* thermal ALD of TiSi2 on Si-terminated C49-TiSi2(021) (axes a < c < b) from TiCpCl3, then Si2H6, doses: 10 Pa for 2 s then 100 Pa for 10 s, with 5 s purges: a mean-field microkinetic model on rev-vdW-DF2 (worse than guessing on published processes) (remark: this model missed its lab check; the model has no sink for the precursor's carbon, so any that stays limits growth; no growth of TiSi2, with solid SiC favoured; that may be false, as this functional puts deposition too far uphill) net Si GPC at 100 °C 0.00 atoms/nm², net Ti GPC at 100 °C 0.00 atoms/nm², net Si GPC at 200 °C 0.00 atoms/nm², net Ti GPC at 200 °C 0.00 atoms/nm², net Si GPC at 300 °C 0.00 atoms/nm², net Ti GPC at 300 °C 0.00 atoms/nm²